Simulation summary

Task: estimate the PBEsol result for Zr2SiGe (space group Pmc21).
Answer: DOS near EF (about ±0.4 eV) 0.298 states/eV per atom

Task: estimate the r²SCAN result for a Bi substitutional on Ir in TaIrSi (space group Pnma) (1 in 8).
Answer: a-axis length 6.444 angstrom, b-axis length 3.823 angstrom, unit-cell parameter c 7.396 angstrom, ⟨d⟩ from the doped site to its 4 NNs 2.678 angstrom and volume change per atom 3.482 %

Task: estimate the optPBE-vdW result for the Yb(Zn) (q = 0) defect (site 1 of 3) in YbZn₁₁ (space group I4₁/amd) (24-atom cell, Yb-rich) (remark: doubtful: it includes the strain energy of another functional's geometry).
Answer: E_form -0.10 eV

Task: estimate the HSE06+D3(BJ) result for a two-dimensional structure of PdTaF₆ (space group C2/m) (1 layer) (remark: doubtful: it includes the strain energy of another functional's geometry).
Answer: E_form -2.44 eV/atom

Task: estimate the r2SCAN+rVV10+SOC result for the Bi(Sn) defect (next to 1 Ge and 3 Sn) in Sn₅Ge₄Si₃ (space group Cm) (1 in 15) (remark: doubtful: it includes the strain energy of another functional's geometry).
Answer: substitution energy E_sub 0.76 eV

Q: What does WC give for Zr₂TaGe₂ (space group P4/mbm)?
A: The DOS near EF (about ±0.2 eV) is 0.438 states/eV per atom.

Task: estimate the AK13 result for the V(Ge) (q = 0) defect (next to 4 Ge) in Ge₂Si (space group P31m) (36-atom cell) (remark: doubtful: the moment doesn't fit the electron count, so bands are partly filled on this k-mesh).
Answer: net μ_spin per cell 0.501 μ_B and maximum atom-resolved spin moment 0.163 μ_B

Q: What does PBEsol give for a slab model of the (111) surface of Fr₂WBr₆ (about 12 Å thick (on the ordered crystal's own axes), with I for the outermost Br)?
A: The electron work function is 4.18 eV.

Task: estimate the HSE06 result for LaY5As3P3 (space group Cm).
Answer: calculated electronic band gap 0.00 eV

Q: What does PET-OMat-S (machine-learned potential) give for Mo substituting for Ti in TiIr3 (space group P63/mmc) (1 in 6)?
A: The substitution energy E_sub is 0.88 eV.

Task: estimate the PBEsol result for the V(C) (q = 0) defect (site 3 of 5) in Si₆C₅Ge (space group Pm) (24-atom cell).
Answer: DOS near EF (about ±0.4 eV) 0.134 states/eV per atom

Task: estimate the PBEsol result for HfZrAg (space group P4/mmm).
Answer: bulk modulus B0 119 GPa